Compound, Space group, Case, Functional, Remark, Total spin magnetic moment of the cell [Bohr magnetons], Largest local spin magnetic moment μ_spin [Bohr magnetons]
In4Ga2P5As, "Cm, no. 8", "neutral In vacancy (V_In) (site 1 of 4), 36-atom cell", r²SCAN, "doubtful: the moment doesn't fit the electron count, so bands are partly filled on this k-mesh", 1.667, 0.438
K2CdAsH, P21/m, "neutral H vacancy, 30-atom cell", GGA-PBEsol, doubtful: it relaxed to a cell whose proportions differ from the given one's by over 8%, 1, 0.074
Al4PAsSb2, "R3m, no. 160", "Ge atom occupying an Al lattice site (Ge_Al) (next to 1 As and 3 P), 1 in 16", HSE06, doubtful, 0.483, 0.082
ScF3, Pm-3m, "Pb substituting for Sc, 1 in 8", r²SCAN+rVV10, -, 1, 0.261